Computed values

| Formula | Functional | Remark | Result |
|---|---|---|---|
| amorphous SiB0.852 (density 2.244 g/cm³) | r2SCAN+rVV10 | a learned potential made the glass | Young's modulus 140.310 GPa; mean coordination 4.717; mean bond length 2.078 Å; formation energy 0.323 eV/atom; pressure -4.170 GPa |
| amorphous C83Si17 at 2.318 g/cm³ | r2SCAN+rVV10 | a learned potential made the glass | Young's modulus 223.526 GPa; mean coordination 3.253; mean bond length 1.635 Å; formation energy 0.550 eV/atom; pressure -4.113 GPa |
| amorphous C56Si44 at 2.299 g/cm³ | r2SCAN+rVV10 | a learned potential made the glass | Young's modulus 194.321 GPa; mean bond length 1.877 Å; formation energy 0.412 eV/atom; pressure -7.695 GPa |
| amorphous silicon-carbon-oxygen-hydrogen (11 at.% Si, 56 at.% C, 5 at.% O and 28 at.% H, density 1.690 g/cm³) | r2SCAN+rVV10 | a learned potential made the glass | Young's modulus 66.611 GPa; mean bond length 1.599 Å; formation energy 0.034 eV/atom; pressure -0.649 GPa |
| amorphous Si67N33 at 2.723 g/cm³ | r2SCAN+rVV10 | a learned potential made the glass | Young's modulus 166.301 GPa; mean coordination 3.667; mean bond length 2.028 Å; formation energy -0.440 eV/atom; pressure 1.187 GPa |
| amorphous SiCN:H (25 at.% Si, 42 at.% C, 28 at.% N and 5 at.% H, density 2.903 g/cm³) | r2SCAN+rVV10 | a learned potential made the glass | Young's modulus 291.571 GPa; mean coordination 3.407; mean bond length 1.654 Å; formation energy -0.213 eV/atom; pressure 4.342 GPa |
| amorphous SiC:H (79 at.% Si, 13 at.% C and 8 at.% H, density 2.347 g/cm³) | r2SCAN+rVV10 | a learned potential made the glass | Young's modulus 127.963 GPa; mean bond length 2.246 Å; formation energy 0.251 eV/atom; pressure -1.440 GPa |
| amorphous SiB7.5N4 (density 2.116 g/cm³) | r2SCAN+rVV10 | a learned potential made the glass | Young's modulus 177.450 GPa; mean bond length 1.661 Å; formation energy -0.435 eV/atom; pressure -3.235 GPa |
| amorphous SiN:H (56 at.% Si, 10 at.% N and 34 at.% H, density 2.216 g/cm³) | r2SCAN+rVV10 | a learned potential made the glass | Young's modulus 89.992 GPa; mean bond length 2.173 Å; formation energy 0.003 eV/atom; pressure 5.097 GPa |
| amorphous SiB0.491C0.264N0.132 (density 2.042 g/cm³) | r2SCAN+rVV10 | a learned potential made the glass | Young's modulus 113.848 GPa; mean bond length 2.036 Å; formation energy 0.276 eV/atom; pressure -5.277 GPa |
| amorphous silicon-carbon-oxygen (87 at.% Si, 6 at.% C and 7 at.% O, density 2.470 g/cm³) | r2SCAN+rVV10 | a learned potential made the glass | Young's modulus 125.499 GPa; mean bond length 2.240 Å; formation energy -0.028 eV/atom; pressure 1.874 GPa |
| amorphous SiC0.37 (density 2.223 g/cm³) | r2SCAN+rVV10 | a learned potential made the glass | Young's modulus 124.078 GPa; mean bond length 2.153 Å; formation energy 0.318 eV/atom; pressure -6.633 GPa |
| amorphous SiC:H (62 at.% Si, 8 at.% C and 30 at.% H, density 1.875 g/cm³) | r2SCAN+rVV10 | a learned potential made the glass | Young's modulus 67.923 GPa; mean coordination 3.985; mean bond length 2.329 Å; formation energy 0.154 eV/atom; pressure -1.295 GPa |